Calculated properties

Crystal, Space group, Method, max. long-lived d moment (PM state) [μ_B], Largest equal-time local magnetic moment of any d shell [μ_B], m*/m_band
CoPdNi4, C2/m, PBEsol+DMFT, 1.505, 1.841, 2.987
trigonal Cu2 Pd1 Te6, "P-31m, #162", PBEsol+DMFT, 0.029, 0.811, 1.005
orthorhombic Ba2 Ni3 P3, "Immm, #71", PBEsol+DMFT, 0.131, 1.000, 1.301
hexagonal B6 Hf2 V1, "P6/mmm, #191", PBEsol+DMFT, 0.524, 1.836, 1.457